Computed values

1. aqueous [Ga(NH2OH)3(H2O)3]³⁺, octahedral, singlet, ligand bound by 3 O on N, protonated at amine N ×3; ligand, in any protonation state: hydroxylamine: ωB97M-V/SMD//B3LYP-D4 with no outer waters Wiberg bond order from Ga to the ligand's O on N 0.48, Ga–OH2 Wiberg bond index 0.37